Computed values

anatase TiO2 (space group I41/amd), interstitial H atom adjacent to a substitutional Al impurity at the Ti site, charge +1, spin 1/2, about Cs symmetry, nucleus: Ti with 6 O at 1.85 to 2.08 Å, 2.08 Å from the atom with the most spin
functional: r2SCAN on HSE06 geometries
remark: a lower, rearranged state exists; in a test radical the isotropic part was over 25% off the all-electron value
isotropic HFCC of titanium-47: 4.80 MHz
A_dip(⁴⁷Ti) (A∥ = A_iso + 2A_dip): -0.24 MHz

antiferrodistortive SrTiO3, substitutional Cr impurity at the Ti site, charge -1, spin 3/2, about C1 symmetry, nucleus: Ti with 6 O at 1.86 to 2.05 Å, 3.84 Å from the atom with the most spin, mean of 3 alike
functional: DD-PBE0 on HSE06 geometries
remark: hardly checked against measurements for such a metal; some of the distortion may be the host's own; its structure isn't quite that of the measured centre
isotropic HFCC of titanium-47: 0.98 MHz
A_dip(⁴⁷Ti) (A∥ = A_iso + 2A_dip): -0.03 MHz

HfO2 (space group Pca21), Ti on Hf's site next to interstitial O, charge +1, spin 1/2, about C1 symmetry, nucleus: Ti with 8 O at 1.91 to 2.70 Å, part of the defect, 2.16 Å from the atom with the most spin
functional: PBEsol on HSE06 geometries
remark: transition-metal guests' couplings missed their lab check; this charge is never the stable one; the electron may be partly the host's own
isotropic HFCC of titanium-47: 1.56 MHz
A_dip(⁴⁷Ti) (A∥ = A_iso + 2A_dip): 0.27 MHz

MgO (space group Fm-3m), Ti on Mg's site, charge +1, spin 1/2, about D4h symmetry, nucleus: Ti with 6 O at 2.01 to 2.09 Å, part of the defect and with the most spin
functional: r2SCAN on HSE06 geometries
remark: transition-metal guests' couplings missed their lab check; much of the isotropic part may be the PAW potential's error; the orbital term is left out, and may be large; in a test radical the isotropic part was over 25% off the all-electron value
isotropic HFCC of titanium-47: 27.0 MHz

baddeleyite (ZrO2), substitutional Ti impurity at the Zr site adjacent to a substitutional La impurity at the Zr site, charge 0, spin 1/2, about C1 symmetry, nucleus: Ti with 6 O at 1.85 to 2.14 Å, part of the defect, 2.89 Å from the atom with the most spin
functional: HSE06
remark: transition-metal guests' couplings missed their lab check; a lower, rearranged state exists
isotropic HFCC of titanium-47: 1.69 MHz
A_dip(⁴⁷Ti) (A∥ = A_iso + 2A_dip): -0.14 MHz